Simulation summary

Q: What does r2SCAN+rVV10 give for a loss peak (mostly the Si-O stretch of O bonded to Hf and Si) in the infrared difference spectrum (after less before, reacting groups only, field normal to the surface, 20 cm-1 line width) of the step O-HfCl3* + N2H4 → O-HfCl2(NHNH2)* + HCl (earlier: HfCl4 binds at O-H and loses Cl as HCl) on α-cristobalite SiO₂(101) surface with 4.9 single silanol groups per nm² (1.6 nm² cell) (remark: not checked against measurements; the product may have lower forms)?
A: The IR intensity loss per cell (equivalent single line of the same peak height) is 270 km/mol.

Task: estimate the r2SCAN+rVV10 result for a loss peak (mostly the Ge-H stretch of GeH bonded to three Si) in the infrared difference spectrum (after less before, reacting groups only, field normal to the surface, 20 cm-1 line width) of the step I* + H* → HI(g) (at facing atoms of two dimer rows (Si-I and Ge-H)) on Si (001) (2×1 phase, H-capped elsewhere) (2.4 nm² cell) (remark: not checked against measurements; this method's intensities are noisy on Si and Ge, and weak ones by twofold or more; the product may have lower forms).
Answer: IR intensity loss per cell (equivalent single line of the same peak height) 20 km/mol

Q: What does r2SCAN+rVV10 give for a loss peak (mostly the scissor of NH2 bonded to Si) in the infrared difference spectrum (after less before, reacting groups only, field normal to the surface, 20 cm-1 line width) of the step N-H* + Hf(NEtMe)4 → N-Hf(NEtMe)3* + HNEtMe on (0001) face of beta-Si₃N₄ carrying 6.0 NH₂ sites and 6.0 NH sites per nm² (1.5 nm² cell) (remark: not checked against measurements; the product may have lower forms)?
A: The IR intensity loss per cell (equivalent single line of the same peak height) is 120 km/mol.